First-principles data

Q: What does DFT (PBEsol) give for TiIr4Al (F-43m, cubic)?
A: The density of electronic states g(E) within roughly 0.2 eV on either side of the Fermi level is 0.821 states/eV per atom.

Task: estimate the MACE-MPA-0 (machine-learned potential) result for CsSc2P2 (I4/mmm, tetragonal) (remark: doubtful: it relaxed to a cell whose proportions differ from the given one's by over 8%).
Answer: enthalpy of formation -0.93 eV per atom

Task: estimate the DFT (PBE) result for Hg2AsCl (R3m, rhombohedral).
Answer: enthalpy of formation -0.18 eV per atom

Task: estimate the r2SCAN meta-GGA result for InBSb2 (P3m1).
Answer: volumetric mass density 5.887 g cm⁻³, average nearest-neighbor distance ⟨dNN⟩ 2.446 Å, lattice parameter along the a axis 4.108 Å, cell length c 7.123 Å and average of the 4 shortest interatomic distances from the B site 2.425 Å

Task: estimate the PET-OMAD-S (machine-learned potential) result for ordered Sc0.8Al0.2N (C2/m, monoclinic).
Answer: bulk elastic modulus 209 GPa

Q: What does SevenNet-0 (machine-learned potential) give for AuCuSn2 (P-3m1, trigonal)?
A: The volume per atom is 21.5 Å3/atom.

Task: estimate the DFT (PBE) result for Ti3Co3Ge2Si (P-62m, hexagonal) (biaxial ε∥ = +0.5%, (0001) plane).
Answer: total magnetic moment per atom 0.09 Bohr magnetons per atom

Q: What does DFT (PBEsol) give for ScInYGaN4 (P2/m, monoclinic)?
A: The lattice parameter along the a axis is 5.646 Å, the cell length b is 3.207 Å, the cell length c is 5.666 Å, the volumetric mass density is 6.444 g cm⁻³, the average nearest-neighbor distance ⟨dNN⟩ is 2.211 Å and the interaxial angle β in the conventional cell is 109.9 deg.